According to DFT-HSE06, ScPt₅Sb (P4/mmm, #123) (+3.6% uniaxial strain along [100]) has a computed band gap of 0.00 eV.

At the DFT-HSE06 level, AgCu₂Bi₄ (R3̄m, #166) (at 3 GPa) shows a computed band gap of 0.00 eV.

At the HLE17 level, C2H8FN4O4P (Cc) shows a computed band gap of 5.52 eV.

At the HSE06+D3 level, HfZr2S5Te (P1) (+2% biaxial strain in the (001) plane, other dimensions held) shows a computed band gap of 1.65 eV.